Computed values

* 4H-carborundum, vanadium substituting for Si next to a C vacancy, 4H polytype, charge +2, spin 1/2, on the hexagonal site of C and the quasi-cubic site of Si, about Cs symmetry, nucleus: C with 3 Si at 1.88 to 1.90 Å and 1 V at 1.93 Å, 1.93 Å from the atom with the most spin, mean of 2 alike: r2SCAN on HSE06 geometries (remark: in a test radical the isotropic part was over 25% off the all-electron value) A_iso(¹³C) -17.5 MHz, dipolar ¹³C hyperfine coupling constant T (A∥ = a_iso + 2T) -2.20 MHz
* diamond (carbon), N at a substitutional site next to Sn at a substitutional site, charge 0, spin 1/2, about Cs symmetry, nucleus: C with 3 C at 1.49 to 1.50 Å, with the most spin: HSE06 A_iso(¹³C) 175 MHz, dipolar ¹³C hyperfine coupling constant T (A∥ = a_iso + 2T) 66.4 MHz, Voronoi spin population of the atom 0.562 electrons, integrated s spin density inside the atomic PAW sphere 0.036 electrons, local p-channel spin population (PAW-sphere projection) 0.361 electrons